Simulation summary

## arsenic(III) fluoride (space group P6_3), at 4 GPa
HSE06+D3 results
theoretical lowest direct band-gap energy E_dir: 7.274 eV

## C4H5N3O2 (space group P1), at 6 GPa
sX-LDA results
theoretical band gap E_g: 2.4 eV

## SnFe7 (space group I4/mmm)
GGA-PBEsol results
atomic volume: 12 Å³ per atom

## LiYO2 (space group P6_3/mmc)
r²SCAN results
theoretical lowest direct band-gap energy E_dir: 3.896 eV

## AuTa (space group Cmme)
DFT-LDA results
atomic volume: 17 Å³ per atom

## CdHg2Te3 (space group Cmc21)
PET-MAD-S 1.6+D3(BJ) (machine-learned potential) results
enthalpy of formation: -0.3 eV per atom

## AsSeF (space group P6_3mc)
WC results
theoretical band gap E_g: 1.2 eV

## AlCdAgTe3 (space group Cm), +1.6% biaxial strain parallel to (001), zero out-of-plane strain
GGA-PBEsol results
theoretical lowest direct band-gap energy E_dir: 0.370 eV

## Co7Cu5 (space group P3m1)
MACE-MPA-0 (machine-learned potential) results
remark: without LO-TO splitting
highest phonon wavenumber at q = 0 (without LO–TO splitting): 245 cm⁻¹

## C16H12N8Te2 (space group P-1)
r2SCAN+D3(BJ) results
frequency of the lowest Γ-point optical mode (negative values denote imaginary frequencies): 40.50 cm⁻¹

## CdAs2S4 (space group R-3m)
HSE06+D3 results
electron band mass: 0.24 m_e

## zinc metasilicate (space group Ibam), -1% [001] uniaxial strain
r²SCAN results
remark: without LO-TO splitting
highest phonon wavenumber at q = 0 (without LO–TO splitting): 1143 cm⁻¹

## Ag9Cu (space group P4/m)
GFN1-xTB (tight binding) results
VRH shear modulus G: 21.36 GPa
Young's modulus (Voigt–Reuss–Hill average): 60.18 GPa
C11: 133.0 GPa
C12: 95.69 GPa
C13: 101.4 GPa
C33: 127.8 GPa

## Al3CoMo2 (space group R-3m)
SevenNet-l3i5 (machine-learned potential) results
VRH shear modulus G: 85.62 GPa
Young's modulus (Voigt–Reuss–Hill average): 228.5 GPa
C11: 324.8 GPa
C12: 187.3 GPa
C13: 159.7 GPa
C33: 408.0 GPa

## Cu4AuCa2As3 (space group P-4m2)
r²SCAN results
enthalpy of formation: -0.6 eV per atom

## zirconium pentatelluride (space group Cmcm), -1.5% [001] uniaxial strain
rev-vdW-DF2 results
atomic volume: 33 Å³ per atom

## ordered BeS0.5Te0.5 (space group I-42d)
GGA-PBEsol results
enthalpy of formation: -0.7 eV per atom

## TaLaN2O (space group Fmmm), +1.5% biaxial strain parallel to (001), zero out-of-plane strain
mBJ results
theoretical band gap E_g: 1.3 eV
expt.: unstrained TaLaN2O (phase not stated): optical gap = 2.0 eV (powder, diffuse reflectance onset)

## Sb4MnSe8 (space group R-3m)
vdW-DF-cx results
DOS within ~0.4 eV of E_F: 0.396 states/eV per atom
spin polarisation of the electronic states near the Fermi level: 11.68 %
maximum local spin moment: 3.766 Bohr magnetons

## CaSn2S3 (space group P-3m1), at 3 GPa
WC results
theoretical lowest direct band-gap energy E_dir: 0.361 eV

## SiPH6F (space group R3m)
HSE06+D3 results
theoretical lowest direct band-gap energy E_dir: 6.483 eV

## iron monosilicide (space group P6/mmm)
GGA-PBEsol results
theoretical density: 5.522 g/cm^3
average nearest-neighbor distance: 2.362 angstrom
a-axis length: 4.787 angstrom
unit-cell edge length c: 3.814 angstrom
mean Si-site bond distance (CN = 6): 2.368 angstrom
expt.: FeSi (fersilicite, P213): density = 5.95 g/cm³

## Ta5Mo3 (space group P4/mmm)
BEEF-vdW results
DOS within ~0.4 eV of E_F: 0.930 states/eV per atom

## MnCa2N3 (space group P-1)
r²SCAN results
remark: doubtful
harmonic average of the effective mass of holes over crystal directions: 1.131 m_e